First-principles data

According to SOGGA, the (110) face of Ca-Rh-Ag compound Ca8RhAg2 in C2/m, #12 (10.0 Å film) (remark: doubtful: it includes the strain energy of another functional's geometry) has a surface energy γ of 0.56 J/m2.
According to HSE12s, the (100) face of Pt-Ni-Ga compound Pt4Ni3Ga in I4/mmm, #139 (5.8 Å film) (remark: doubtful: it includes the strain energy of another functional's geometry) has a surface energy γ of 1.74 J/m2.
According to DFT (PBEsol), the (110) face of L10 PdCd (8.5 Å film) has a surface energy γ of 1.27 J/m2.
At the BLYP level, the (001) face of Zr-Ta-Mo compound ZrTa5Mo6 in Immm, #71 (13.6 Å film) (remark: doubtful: it includes the strain energy of another functional's geometry) shows a surface energy γ of 2.17 J/m2.